Simulation summary

At the HSE06-D3//r2SCAN+rVV10 level, atomic H adsorbed on hydroxylated monoclinic HfO2(-111), with 2.3 terminal OH and 2.3 bridging OH per nm² (at an adsorbate coverage of 0.76 per square nanometre) (remark: not checked against measurements; a bond of the surface opens) shows an energy of adsorption, negative when adsorption is favorable of -0.73 eV and an adsorption energy relative to ½ H2 of 1.54 eV.
At the PBEsol on r2SCAN+rVV10 geometries level, B in place of Al at the 180° domain wall on (21-30) in wurtzite AlN (an IDB* with a kink every 2½ cells, whose step moves those kinks, at +2% biaxial strain across the polar axis, charge 0, one defect per 82 Å² of wall) (remark: not checked against measurements) shows an E_bind (defect–wall, positive when attractive) of 0.125 eV and an unsigned energy difference of the defect between the two domains of 0.000 eV.
At the ωB97X-D3(BJ) level, the reactant complex of the gas-phase reaction Hf(CH3O)(MeCp)2(CH3) + Si(OH)(NH2)3 → Hf(OSi(NH2)3)(CH3O)(MeCp)(CH3) + MeCpH (singlet; second reactant: a molecular model of a silanol on nitride; surface modeled: silicon nitride; MeCpH: 1-methylcyclopentadiene) shows an entropy difference ΔS vs. free reactants (298 K, 1 bar) of -188.3 J/(mol K) and a Hirshfeld fragment charge (first reactant) of 0.08 e.
According to PBEsol, Al-doped polar orthorhombic Hf0.5Zr0.5O2 (Pca2₁) with Al on 6.25% of cation sites and charge-compensating vacancies on 1.56% of O sites (in-plane lattice fixed to the polar phase's (111) plane at 0% biaxial strain, most stable orientation of this phase, one Hf15Zr15Al2O63 special quasirandom structure) (remark: not checked against measurements) has a shortest pseudocubic lattice parameter of 5.017 Å, a middle pseudocubic lattice parameter of 5.036 Å and a pseudocubic long-axis length of 5.233 Å.
According to RPBE on rescaled r2SCAN geometries, a freestanding (100) thin film (t = 0.64 nm) of cubic titanium nitride (TiN) (No. 225) (3-atomic-layer slab, ordered N adsorption on the top side at a coverage of 5.6 × 10¹⁴ atoms/cm², conduction along [001] at 300 K) (remark: not checked against measurements) has a G_ball/W (ΔEF = -0.2 eV) of 5.62 G₀/nm, a G_ball/W (ΔEF = -0.1 eV) of 6.59 G₀/nm, a G_ball/W (ΔEF = +0.1 eV) of 6.80 G₀/nm and a G_ball/W (ΔEF = +0.2 eV) of 7.65 G₀/nm.
At the ωB97M-V//ωB97X-D3(BJ) level, gaseous InMe3(PH3) (name: trimethyl(phosphine)indium) shows a C 2p contribution to the orbital from which the electron is removed in vertical ionisation of 76 %, an In 5p contribution to the orbital from which the electron is removed in vertical ionisation of 11 %, a H 1s contribution to the orbital from which the electron is removed in vertical ionisation of 6 %, a C 2s contribution to the orbital from which the electron is removed in vertical ionisation of 4 % and a root-mean-square (RMS) radius of the orbital from which the electron is removed in vertical ionization of 2.1 Å.
At the PBEsol on r2SCAN geometries level, slip on (01-10) with slip vector [0001] in hexagonal niobium disilicide (NbSi2) (No. 180) (interlayer distance across the slip plane: 0.66 Å) (remark: not checked against measurements) shows an unstable SFE with out-of-plane relaxation only of 3243 mJ/m².
According to ωB97M-V/SMD//B3LYP-D4, the wet-etch step in which HF in water breaks the Ge-Sn bond of the GeSn cluster model GeF3-SnH3 (3 additional explicit H₂O, etchant at 1 mol L⁻¹, associative reaction path) (remark: this method missed its lab check) has a Gibbs energy of the fourth intermediate relative to the separated reactants (with the bond broken and a new group on the center, 25 °C) of 174.9 kJ/mol and a relative free energy of the product complex (PC) at 25 °C, with the sum of the isolated reactants set to zero of 19.6 kJ mol⁻¹.
At the one-shot HSE06 on r2SCAN+rVV10 orbitals and geometries level, an isolated slab with 6 metal-atom layers built from bulk non-polar Pbcn Hf0.5Zr0.5O2 in the (010) orientation (indices defined for lattice constants 4.9, 5.7, 5.2 Å, hafnium and zirconium occupying alternate planes, nothing adsorbed) (remark: not checked against measurements) shows a surface energy γ (mean of both faces) of 1.33 J/m2, an energy with respect to the bulk monoclinic (P21/c) phase of 438.3 meV per cation and a polymorph energy of the bulk from which the slab was cut, measured from the monoclinic (P21/c) bulk of 82.2 meV per cation.
At the HSE06 (relaxed in HSE06) level, one H sitting in an O vacancy of amorphous In-Ga oxide having In:Ga = 2:1 (EF = EC, with ½O2 and ½H2 as reference states) (remark: a learned potential made the glass; not checked against measurements) shows a σ(E_f) over sites, q = +1 of 0.35 eV.
At the B3LYP-D4/C-PCM level, the fourth transition state in the aqueous cleavage of the Si-Sn bond of Si(OH)3-SnH3 (a cluster model of SiGeSn) by water (3 further explicit waters, in pure water, associative path; at this point: Si-O breaks and H transfer) shows a distance between the central Si and the leaving Sn of 4.713 Å and an unsigned wavenumber of the imaginary mode of 159 cm^-1.
According to HSE06 on r2SCAN+rVV10 geometries, wurtzite AlN with 33.3% Lu on the cation sublattice (unstressed, one Al32Lu16N48 SQS, +P to −P along the lowest unconstrained path located, 48 f.u. switched) has a calculated bandgap energy (at the transition state) of 3.97 eV.
At the a collision-limit estimate on ωB97M(2)//PBE0-D3(BJ) level, the gas-phase reaction SnMe3Ph → SnMe3 + Ph (remark: not checked against measurements) shows a log₁₀ of the upper-bound high-pressure-limit rate coefficient in s⁻¹ at 200 °C of -18.9, a log₁₀ of the upper-bound high-pressure-limit rate coefficient in s⁻¹ at 300 °C of -12.3 and a log₁₀ of the upper-bound high-pressure-limit rate coefficient in s⁻¹ at 400 °C of -7.7.
At the r2SCAN + T-matrix and Boltzmann transport level, the O vacancy in baddeleyite (zirconium dioxide) (4-fold coordinated O site, defect charge +2, 1e20 defects per cm³, scattering by free carriers not included) (remark: this method missed its lab check on dopants that give free carriers; the defect's scattering is probably a little low; the host's anharmonic force constants fit less well than usual; a lower structure may have been missed; this charge state may not be the stable one) shows an average phonon-defect scattering rate at 1.5 THz of 2.5 ns⁻¹, an average phonon-defect scattering rate at 2 THz of 7.9 ns⁻¹, an average phonon-defect scattering rate at 3 THz of 88 ns⁻¹, an average phonon-defect scattering rate at 4 THz of 130 ns⁻¹, an average phonon-defect scattering rate at 6 THz of 140 ns⁻¹ and an average phonon-defect scattering rate at 8 THz of 140 ns⁻¹.
At the rev-vdW-DF2 level, gaseous Ga2(C11H19N2)(OMe)(Me)4 (C11H19N2 has SMILES CC(C)(C)c1cc(C(C)(C)C)[n-]n1) (from the crystal with space group P21/c, 4 formula units per primitive cell) shows a μ of 1.41 D, an average Ga–N bond length of 2.032 Å, an average Ga–O bond length of 1.965 Å and an average Ga–C bond length of 1.976 Å.
According to ωB97M-V/SMD//B3LYP-D4, the aqueous reaction HF + [Si(OH)(BH3)(SiH3)2]⁻ → [SiF(OH)(BH3)(SiH3)]⁻ + SiH4 (un-ionized molecules at 1 M in pure water, without explicit solvation) (remark: ωB97M-V favors borates' fluorination far too much, to judge by measurements; the continuum hydrates HF too weakly; continuum solvation is poor at so high a charge) has a ΔG of reaction (25 °C) of -148.5 kJ mol⁻¹ and an electronic energy difference ΔEel (products minus reactants) of -141.9 kJ mol⁻¹.
At the PBE0-D3(BJ)//ωB97X-D3(BJ) level, gaseous AsOI (name: iodooxoarsenic) (remark: not checked against measurements) shows an IP_vert of 9.88 eV, an IP_ad of 9.55 eV and an adiabatic electron affinity of 2.03 eV.
According to a collision-limit estimate on CCSD(T)//PBE0-D3(BJ) with Lindemann falloff, the gas-phase reaction CH3NHCN → CH3NCN + H (remark: not checked against measurements) has a log₁₀ kub (s⁻¹), upper bound at T = 300 °C and p(N2) = 100 Pa of -18.4.
At the PBEsol level, randomly placed Pd vacancies in PdAl (P213) (6.2 per 100 lattice sites, or 12% of the Pd sites) shows a ρ_calc of 7.13 g/cm^3 and a volumetric strain with respect to the ideal crystal with an equal number of sites (error bar of at least 0.5 percentage points) of -1.7 %.
According to ωB97M-V//ωB97X-D3(BJ), the gas-phase dissociation GaMe3(NH3)⁻ (in loosely held pieces) → GaMe2(NH3)⁻ (as loosely held pieces) + CH3 (remark: not checked against measurements; the ion is at best metastable; a dipole-bound anion wouldn't show in this basis) has a dissociation energy at 0 K of 2.01 eV.
According to B2GP-PLYP-D3(BJ)//ωB97X-D3(BJ), the gas-phase dissociative electron attachment e⁻ + BMeI2 → BMeI⁻ + I (remark: not checked against measurements) has a thermochemical threshold at 0 K of 2.58 eV.
According to transition-state theory on r2SCAN+rVV10 (no better than guessing on published processes), the initial uptake of PCl3 with no inhibitor on bare Si0.5Ge0.5(100), with buckled dimers (p(2×2)) versus amorphous SiO2 with 4.1 OH per nm² (precursor at 10 Pa) (remark: this method missed its lab check on sticking probabilities; first steps on ideal surfaces, not a film's selectivity; one patch of a glass that a learned potential made; the slab has a lower form; this approach missed its lab check on selectivity; uptake on bare SiGe may be too high) has a log10 of the uptake rate on bare SiGe over that on SiO2 (400 °C) of 10.3, a log10 of the uptake rate on bare SiGe over that on SiO2 (500 °C) of 9.4 and a log10 of the uptake rate on bare SiGe over that on SiO2 (600 °C) of 8.1.
According to RPBE//rev-vdW-DF2, the decomposition of chemisorbed or physisorbed AlHI to surface-bound AlI and H on Al/Rh-terminated RhAl(110) (remark: this method puts whole depositions too far uphill; a bond is so stretched that an adsorbate may be little more than its pieces) has an energy of reaction with all species adsorbed separately of -0.12 eV.
At the LAK ΔSCF on r2SCAN geometries level, an O atom (bonded to 3 Hf at 2.01 to 2.36 Å; 2.8 Å from the defect's centre; 4.3 Å into the amorphous HfO2 from the electrode's outer plane) at C on O's site (2.1 Å into the amorphous HfO2 from the electrode's outer plane) in a stack of a-HfO2/a-SiO2 between TiN(001) electrodes with 1.7 extra O atoms per nm² (remark: atoms' shifts narrowly missed their lab check; one small model of the interface; includes a wider rearrangement of the stack; the oxide's binding energies are probably too high) shows a Fermi-level-referenced O 1s binding energy (calibrated with one measured line) of 531.10 eV.
According to scalar-relativistic Hartree-Fock, an isolated system of one neutral phosphorus atom and one neutral niobium atom (lowest state found, referenced to the free atoms) (remark: not checked against measurements) has an interaction potential at an internuclear distance of 1.1 Å of 74.62 eV, an interaction potential at an internuclear distance of 1.2 Å of 48.41 eV, an interaction potential at an internuclear distance of 1.3 Å of 31.30 eV, an interaction potential at an internuclear distance of 1.4 Å of 20.37 eV, an interaction potential at an internuclear distance of 1.5 Å of 13.22 eV and an interaction potential at an internuclear distance of 1.6 Å of 8.012 eV.
At the HISS level, interstitial H near the interface of amorphous HfO2 on amorphous SiO2 (2.3 Å into the amorphous SiO2 from interface 2, bonded to 1 O at charge +1, bonded to 1 Si at charge -1, Fermi level at the VBM of amorphous HfO2, against H2 molecules) (remark: one site in one model; its depth differs with its charge; not checked against measurements) shows an E_f (q = +1) of -4.12 eV.
At the harmonic transition-state theory on optB88-vdW//rev-vdW-DF2 level, the reaction Rh(cyclo[CH2CHCHCHCHCH])(MeCp)* → Rh(MeCp)* + cyclo[CH2CHCHCHCHCH]* on Rh(211) (remark: the same calculation in rev-vdW-DF2 missed its lab check on barriers; a bond is so stretched that an adsorbate may be little more than its pieces) shows a 200 °C forward rate constant, log10(k/s⁻¹) of 9.6, a 300 °C forward rate constant, log10(k/s⁻¹) of 10.2 and a 400 °C forward rate constant, log10(k/s⁻¹) of 10.7.
According to rev-vdW-DF2//r2SCAN+rVV10, the reaction MoO2Cl2 → MoOCl2* + O* at a full inhibitor layer of ethanol (bound by EtOH → C2H5O* + ½ H2; 5.7 per nm²), less one molecule per cell, on pristine Ru(0001) (A = 1.57 nm² per cell) (remark: not checked against measurements; its electronic state is in doubt; the inhibitors move aside, over an unknown barrier; the top may be a constrained point on the way into the layer) has a transition-state energy relative to the separated reactants of -0.58 eV and a ΔE‡ shift of the TS level by the inhibitor (inhibited − uninhibited, best site on each) of 1.94 eV.
At the ωB97X-D3(BJ) level, gaseous Si(nBu)F3⁻ (doublet, anion of: butyltrifluorosilane) (remark: the ion is at best metastable) shows a max. bond angle F-Si-F of 164 degrees.
According to r2SCAN+rVV10, Er-substituted Pbca Hf0.5Zr0.5O2 (antipolar orthorhombic), Er/(all cations) = 18.8%, compensating O vacancy site fraction = 4.69% (fully relaxed, single Hf13Zr13Er6O61 SQS) (remark: the antipolar phase is strongly distorted; a more distorted form of the stress-free antipolar phase is lower) has an average QTAIM atomic charge of Er of 2.21 e, an average QTAIM atomic charge of Hf of 2.72 e, an average QTAIM atomic charge of Zr of 2.69 e and an average QTAIM atomic charge of O of -1.37 e.
According to r2SCAN+rVV10//rev-vdW-DF2, the reaction SiCH3* → CH3* + Si* on Ru/Si-terminated CsCl-type RuSi(110) (remark: the same calculation in rev-vdW-DF2 missed its lab check) has an activation barrier relative to the adsorbed reactant of 1.65 eV.
According to TASK on r2SCAN+rVV10 geometries, a short-circuited Ru(0001)/Hf0.5Zr0.5O2(111)/Ru(0001) capacitor with a polar Pca2_1 film (6 cation planes thick, ordered alloy, hcp Ru strained to fit the film, abrupt single-domain model, polarization counted from cubic fluorite, with Al in place of all the outermost cations and 1/2 O removed for each outermost cation at its top interface, polarized away from the top interface) (remark: not checked against measurements) has a change in conduction band offset at the top electrode relative to the stoichiometric interface of 0.14 eV.